Calculated properties

Tl2Te5 [I4/m]
functional: r²SCAN
remark: doubtful
CBM effective mass: 0.26 m₀

LaAg2Al2 [I4/mmm], pressure: 1.5 GPa
functional: r²SCAN
D(E) averaged from about 0.2 eV below to about 0.2 eV above EF: 0.553 states/eV per atom

ordered AlP0.4As0.2Sb0.4 [R3m], fixed Ga5P2AsSb2 cell
functional: r²SCAN
softest optical mode frequency at q = 0 (negative if unstable): 43.95 cm-1

ordered CdS0.5Te0.5 [Pmn21]
functional: r2SCAN+rVV10
softest optical mode frequency at q = 0 (negative if unstable): 31.18 cm-1

ScSnIO6 [P312]
functional: MACE-MPA-0 (machine-learned potential)
remark: without LO-TO splitting
maximum zone-center phonon frequency (no LO-TO splitting): 613 cm-1

BaSr2CaTe4 [Cmmm]
functional: PET-OMat-S (machine-learned potential)
enthalpy of formation: -1.73 eV per atom

ordered Ba0.5Sr0.5F [R-3m]
functional: BLYP
remark: without LO-TO splitting
maximum zone-center phonon frequency (no LO-TO splitting): 272 cm-1

W2SnS4Se2 [P3m1]
functional: HSE12
calculated energy gap: 0.00 eV